## bulk GaF3 [R-3c], etch reaction GaF3(s) + iPrOH(g) → GaF2(OiPr)(g) + HF(g)
r2SCAN+rVV10 results
overall reaction energy per atom removed: 3.04 eV

## IrAl₃ [P6₃/mmc], free-standing [101̄0] nanowire (d = 0.92 nm), 32 atoms per unit cell, composition Al₂₄Ir₈
PBEsol + non-self-consistent spin-orbit coupling on rescaled r2SCAN geometries results
remark: partly reconstructed from the ideal cut
density of states at the Fermi level: 0.415 states/(eV atom)

## adsorbate-free Pd (111) facet, W atom (in F5W; bonded to 5 F, and to 3 Pd of the surface) of the adsorbed product of the step WF6 → WF5* + F*, surface coverage 0.95 nm⁻²
RPBE ΔSCF on r2SCAN+rVV10 geometries results
remark: its lab check passed, but had no case like this; its calibration, in a metal, may not carry over; the product may have lower forms; less sure for a transition metal in a compound
core-level W 4f7/2 binding energy (from the Fermi level, calibrated to one measured line): 34.12 eV

## a free-standing (210) film of 8 cation layers cut from antipolar orthorhombic (Pbca) HfO2, indexed on a 10.0 × 5.2 × 5.0 Å cell, with 6 H2O taken up on each face per 73 Å² cell
one-shot HSE06 on r2SCAN+rVV10 orbitals and geometries results
remark: the same calculation in r2SCAN+rVV10 missed its lab check
surface energy (mean of both faces, relative to the crystal and free H2O at 0 K): -0.2 J/m²
energy change from the bare film (per H2O taken up, negative if favorable): -1.422 eV

## rhodium acetylacetonate Rh(acac)3 on rhodium (211) precovered with aluminum at 5.6 atoms/nm², 1.78 nm² cell, acac: acetylacetonate
RPBE//rev-vdW-DF2 results
remark: the same calculation in rev-vdW-DF2 missed its lab check on clean surfaces
adsorption energy (negative if bound): 0.25 eV
change in adsorption energy from the clean surface (positive if weaker): 0.23 eV

## Al(C₂H₅)F₂* → Al(C₂H₅)F* + F* step on Al-terminated D0₂₃-ZrAl₃(110)
rev-vdW-DF2 results
remark: this method missed its lab check
activation barrier from the adsorbed reactant: 0.45 eV
energy of the transition state relative to the gas-phase reactant: -1.62 eV

## bare C54-TiSi2(001), recoil ejection of Ti from the surface, kick along the outward normal to the Ti atom, which has 2 Ti-Ti and 8 Ti-Si bonds to the surface and lies 0.07 Å below the highest atom, 1.57 nm² cell at 0 K, one trajectory after a recoil of 7.239 eV
r2SCAN molecular dynamics results
greatest force pulling the Ti back: 2.87 eV/Å
rise of the Ti at the greatest force: 0.61 Å
angle of its flight from the normal (as the Ti comes clear): 15 degrees
kinetic energy of its lateral motion (as the Ti comes clear): 0.04 eV
kinetic energy of the slab (as the Ti comes clear): 0.46 eV
largest displacement in the slab (as the Ti comes clear): 0.37 Å

## bare (010) β-Ga₂O₃, O atom (bonded to C, and to Ga of the surface; O-C 1.17 Å, O-surface Ga 2.17 Å) of intact adsorbed Mo(CO)6, surface coverage 0.73 nm⁻²
r2SCAN ΔSCF on r2SCAN+rVV10 geometries results
remark: its lab check passed, but had no case like this; the surface is metastable, as it has a lower form
core-level O 1s binding energy (from the vacuum level of the adsorbate-free surface, calibrated to one measured line): 539.60 eV
core-level O 1s binding-energy shift (relative to the substrate's own line): 3.26 eV
initial-state part of the O 1s shift (relative to the substrate's own line): 3.18 eV
final-state (screening) part of the O 1s shift (relative to the substrate's own line): 0.08 eV

## isolated Fe atom adsorbed at the B-type ledge of Ir(111) (triangular microfacet geometry)
transition-state theory on r2SCAN+rVV10 results
remark: this method missed its lab check on barriers
rate per path of hopping along the step's foot (25 °C): 60 s⁻¹
rate per path of hopping along the step's foot (100 °C): 8300 s⁻¹
rate per path of hopping along the step's foot (250 °C): 2.3e+06 s⁻¹
rate per path of hopping along the step's foot (400 °C): 5.2e+07 s⁻¹

## β-Si3N4 [P63/m], C on N's site next to a vacancy of N, on the N site with 3 Si neighbours at a mean 1.73 Å and the N site with 3 Si neighbours at a mean 1.74 Å, net spin 0 μB at charge +2 and 1 μB at charge +1, in a metastable form at charge +1
HISS results
remark: one charge is never the lowest (negative U); such values missed their lab check
vertical emission energy if radiative (electron capture at charge +2): 2.49 eV
vertical photoionization energy (electron release from charge +1): 6.40 eV
vertical emission energy if radiative (hole capture at charge +1): 0.22 eV
vertical photoionization energy (hole release from charge +2): 4.13 eV

## the product complex of the gas-phase protolysis Pt(CH3)3Cp + N2H4 → Pt(NH2NH)(CH3)3 + CpH, singlet
ωB97M-V//ωB97X-D3(BJ) results
remark: not checked against measurements
enthalpy at 298 K relative to the separated reactants: 65.8 kJ/mol

## amorphous SiO2 with 4.1 OH per nm², band of the Si-O stretch of OH bonded to Si (2 modes per cell) at the reacting site before the step O-H* + (O)2Hf(NEtMe)2* → (O)3Hf(NEtMe)* + HNEtMe (earlier: Hf(NEtMe)4 binds at O-H and loses NEtMe as HNEtMe, then the grafted group loses NEtMe as HNEtMe to another O-H), 1.5 nm² cell
PBEsol results
remark: not checked against measurements; one small patch, and a learned potential made the glass; rough, from few k-points
infrared intensity (per cell, summed over both in-plane directions): 380 km/mol

## AlN(10-10), with one NH2 on each top Al and one H on each top N, W atom (in F5W; bonded to 5 F, and to 2 N of the surface) of reacted WF6 (split into F5H2NW (with NH2 from the slab, on N) and F (on Al)), coverage 1.08 per nm²
r2SCAN ΔSCF on r2SCAN+rVV10 geometries results
remark: not checked against measurements; other products may be lower; less sure, as electrons probably drifted into a level that the hole pulls down; less sure for a transition metal in a compound
core-level W 4f7/2 binding-energy shift (relative to W bonded to 6 F in gaseous WF6): -4.85 eV
final-state (screening) part of the W 4f7/2 shift (relative to W bonded to 6 F in gaseous WF6): -2.03 eV

## one W interstitial in phosphorus-doped silica glass with one P per eight Si, in charge state 0, mean value across supercells
r2SCAN results
remark: not checked against measurements; the glass is a bond-switching model; a lower path may be missing; an electronic state is unsure
barrier to migrate 10 Å from its lowest site: 4.81 eV

## gaseous (dimethylamino)silane (SiH3(NMe2)), Si atom (bonded to 3 H and N), isolated, in vacuum
all-electron r2SCAN ΔSCF on r2SCAN+rVV10 geometries results
core-level Si 2p3/2 binding-energy shift (relative to Si bonded to 4 H in gaseous SiH4): -0.44 eV

## H(ads) on NbSi₂(101̄2) (Si termination, Br precoverage 6.5 nm⁻²), slab area 1.53 × 10⁻¹⁴ cm² per cell
rev-vdW-DF2 results
remark: this method missed its lab check on clean surfaces; the surface itself rearranges
formation energy (against H2(g)): -0.19 eV
change in adsorption energy from the clean surface (positive if weaker): 0.26 eV

## amorphous 1:1:2 indium-gallium-zinc oxide, O atom (of those within 4 Å) whose 1s level changes most at an O vacancy holding two H (charge 0)
HSE06 ΔSCF on r2SCAN geometries results
remark: not checked against measurements; a learned potential made the glass; some sites include a lasting rearrangement of the glass
core-level O 1s binding-energy shift (relative to its element's mean in the defect-free film, mean over 8 sites): -0.11 eV
core-level O 1s binding-energy shift (relative to its element's mean in the defect-free film, lowest of 8 sites): -0.85 eV
core-level O 1s binding-energy shift (relative to its element's mean in the defect-free film, highest of 8 sites): 0.35 eV
scatter (1σ) of the core-level O 1s binding-energy shift (over 8 sites): 0.47 eV

## aqueous cleavage of the Si-N bond of Si(SiH3)2(NH2)-NHSiH3 (a cluster model of silicon-rich nitride) by HF with H3O⁺, explicit solvation by 3 extra waters, 1 molar etchant in preassociated form, associative channel
PBE0-D3(BJ)/SMD//B3LYP-D4 results
remark: this method missed its lab check; no saddle was found, so a constrained structure stands in for it
Gibbs energy of the third transition state relative to the separated reactants (Si-N breaks, 25 °C): -26.7 kJ/mol

## monoclinic ZrO₂ [P2₁/c], Al substitutional on Zr, charge state -1
HSE06 results
stretching force constant between Al and O (the 3rd nearest O): 0.8 eV/Å²

## In₂O₃ (amorphous), In atom (neighbours O at 2.10, 2.11, 2.14, 2.16 and 2.25 Å; nearest metal In at 3.23 Å; 2.61 Å from the defect) at interstitial H (charge +1; as a hydroxyl; nearest metals In at 2.6 Å, In at 2.7 Å, In at 2.7 Å, In at 2.9 Å and In at 2.9 Å)
r2SCAN ΔSCF results
remark: not checked against measurements; a learned potential made the glass; without the cell's charged background, about 0.2 eV higher per unit of positive charge
core-level In 3d binding-energy shift (relative to its element's mean in the defect-free film): 0.31 eV

## F-43m phase of AlP with Sn-for-Al substitution at 6.25% of the Al positions (doping level 1.5×10²¹ cm⁻³), periodic dopants in the neutral charge state, lattice vectors of the r2SCAN-relaxed undoped host, spin-orbit effects omitted
HSE06 on r2SCAN geometries results
remark: this method missed its lab check; the Fermi level is uncertain
Fermi level above the valence band edge: 2.710 eV

## amorphous Al₂O₃/amorphous InGaZnO₄ heterostructure, Al atom (bonded to 4 O at 1.74 to 1.85 Å; 3.2 Å from the defect's centre; 1.0 Å into the amorphous Al2O3 from the interface) at an O vacancy with added H (charge +3; 0.4 Å into the amorphous InGaZnO4 from the interface) in a stack
HSE06 ΔSCF results
remark: atoms' shifts narrowly missed their lab check; one small model of the interface; includes a wider rearrangement of the stack; an unsure alignment; atoms move off their sites; the passivant doesn't stay bonded at the defect; the frozen core made Al's shifts 12% off in test molecules
core-level Al 2p binding-energy shift (relative to the mean line inside the amorphous Al2O3 without the defect): 1.50 eV

## AlNi [Pm3̄m], random substitution of aluminum by silicon, defect-to-lattice-site ratio 25.0:100, corresponding to 50% of the aluminum positions
PBEsol results
shortest distance from Al to the nearest Al: 2.71 Å
shortest distance from Al to the nearest Si: 2.61 Å
shortest distance from Al to the nearest Ni: 2.39 Å
shortest distance from Si to the nearest Si: 2.67 Å
shortest distance from Si to the nearest Ni: 2.30 Å
shortest distance from Ni to the nearest Ni: 2.55 Å

## amorphous Ga-Zn-O with Ga:Zn = 5:1, O atom (bonded to 2 Ga and 1 Zn; 2.93 Å from the defect) (the higher in coupling of 2 such) at an O vacancy with one H 2.4 Å away (charge -1; as H on metal; the missing O was bonded to 3 Ga; the metals nearest to the vacant site are Ga at 1.5 Å, Ga at 1.7 Å, Ga at 2.1 Å, Ga at 3.1 Å and Zn at 3.4 Å)
r2SCAN results
remark: such values missed their lab check; a learned potential made the glass; metals trap two of the electrons
quadrupole coupling C_Q of ¹⁷O: 6.10 MHz
field-gradient asymmetry η: 0.45

## amorphous 3:2:1 indium-gallium-zinc oxide, O atom (bonded to 1 In, 1 Ga and 1 Zn; 2.65 Å from the defect) at interstitial H (charge -1; as a hydroxyl; nearest metals Ga at 2.3 Å, In at 2.5 Å, Ga at 2.5 Å, In at 2.6 Å and In at 2.9 Å)
r2SCAN results
remark: not checked against measurements; a learned potential made the glass; metals trap two of the electrons, and in HSE06 such forms are almost never as stable as charge +1; includes a lasting rearrangement of the glass; without the cell's charged background, about 0.2 eV higher per unit of positive charge; with the core hole its sign may differ
initial-state O 1s binding-energy shift (relative to its element's mean in the defect-free film): -0.07 eV
initial-state O 1s binding-energy shift (relative to the same atom without the defect): 0.13 eV

## amorphous In-Ga-Zn oxide (In:Ga:Zn = 10:1:1), In atom (neighbours O at 2.11, 2.13, 2.16 and 2.22 Å; nearest metal In at 3.13 Å; 1.75 Å from the defect) with the most spin in its sphere at an O vacancy (charge +1; the missing O was bonded to 2 In and 1 Ga; nearest metals In at 1.8 Å, In at 2.2 Å, Ga at 2.8 Å, In at 3.2 Å and In at 3.5 Å)
r2SCAN results
remark: not checked against measurements; a learned potential made the glass; it may ionize in a larger cell; this method's Ga and In couplings were 30 to 70% too small in two measured radicals; the isotropic part lacks core polarization; this form is never the stable one in HSE06
isotropic ¹¹⁵In hyperfine coupling: 4362 MHz
principal ¹¹⁵In hyperfine value (smallest in size): 4273 MHz
principal ¹¹⁵In hyperfine value (middle in size): 4279 MHz
principal ¹¹⁵In hyperfine value (largest in size): 4535 MHz

## O vacancy near the interface of nitrided SiO2 on 4H-SiC(11-20), within a-SiO₂, 3.4 Å beyond interface 1, first shell of 2 Si
HSE06 results
remark: one site in one model; this method missed its lab check
isotropic Si-29 hyperfine coupling of the atom with the most spin (charge state +1): -374.8 MHz

## the reaction Al(C2H5)3* → Al(C2H5)2* + C2H5* on Al-terminated γ-TiAl(110) precovered with 7.3 Br per nm², 1.37 nm² cell
harmonic transition-state theory on r2SCAN+rVV10//rev-vdW-DF2 results
remark: the same calculation in rev-vdW-DF2 missed its lab check on clean surfaces' barriers; the layer has a lower arrangement that the search missed; the saddle has no imaginary mode on a rigid slab; the surface itself rearranges; may include a further rebuilding of the surface; any barrier to entering the layer is left out; the saddle is mainly another motion than the bond's breaking; the slab's lower magnetic state isn't used; may be too fast, as any rise to the separated fragments isn't counted
log10 of the reaction probability per collision from the gas (300 °C, if the layer doesn't block it): -0.1

## clean InN(10-10), reaction AlCl3(g) → AlCl2* + Cl* (dissociative adsorption; AlCl2 goes to the N atom and Cl to the In atom) at two top atoms that face each other across a trough (bare In and bare N), 1.61 nm² cell
transition-state theory on rev-vdW-DF2//r2SCAN+rVV10 results
remark: r2SCAN+rVV10 missed its lab check on barriers
log10 of the rate constant of crossing the barrier in s⁻¹ (from the adsorbed state, 400 °C): 9.5
log10 of the rate constant of crossing the barrier in s⁻¹ (from the adsorbed state, 550 °C): 10.0
log10 of the rate constant of crossing the barrier in s⁻¹ (from the adsorbed state, 700 °C): 10.3

## VSi₂ [P6₂22], Oᵢ diffusion, (001) in-plane diffusion, highest-lying saddle configuration, oxygen neighboured by 1 Si and 2 V
r2SCAN results
vibrational energy ħω of O in the fixed host (lower of two modes across the path): 75 meV
vibrational energy ħω of O in the fixed host (higher of two modes across the path): 84 meV

## Si(100)-2×1 with the dangling bond of every dimer atom saturated by one Br, etch step (*Si)2(*SiBr)SiBr + H2O(g) → (*Si)2(*SiBr)Si(OH) + HBr(g) (H2O replacing Br), simulation box with 1.18 nm² in-plane area
r2SCAN+rVV10 results
change in the cell's outward dipole (after the step, with any gaseous product gone, from the surface before the step): 0.04 e Å

## bare Mo(110), C atom (bonded to 2 H, C and Si) of intact adsorbed Si(nPr)(OMe)3, coverage 0.65 per nm²
r2SCAN ΔSCF on r2SCAN+rVV10 geometries results
remark: not checked against measurements; at best metastable, as a reacted form is lower; the hole is probably overscreened in this small cell; a charge-transfer final state, so the main line may lie higher
core-level C 1s binding-energy shift (relative to C bonded to 2 H, C and Si in gaseous Si(nPr)(OMe)3, after adding the adsorbate-free surface's work function): 0.83 eV
final-state (screening) part of the C 1s shift (relative to C bonded to 2 H, C and Si in gaseous Si(nPr)(OMe)3, after adding the adsorbate-free surface's work function): -1.49 eV